Simulation summary

compound, system, method, remark, "bulk-to-segregation-site energy difference for the solute, substitutional in bulk NiAl as reference (negative = exothermic segregation) [eV]"
Mg substituting for Al at the Σ5 (310)[001] symmetric tilt grain boundary in NiAl with the CsCl structure, "solute swapped for an Al atom 1.3 Å from the plane of the boundary, one per 0.78 nm² of boundary area", DFT-r2SCAN, not checked against measurements, -0.14